compound & symmetry & theory & result \\
\hline
Mg3SbAs & C2/m & PBEsol & mean separation ⟨d⟩ between antimony and its 7 closest neighbors 2.897 Å; mean separation ⟨d⟩ between arsenic and its 7 closest neighbors 2.823 Å \\
BiMg3Sb & C2/m & PBEsol & mean separation ⟨d⟩ between antimony and its 7 closest neighbors 2.975 Å; mean separation ⟨d⟩ between bismuth and its 7 closest neighbors 2.995 Å \\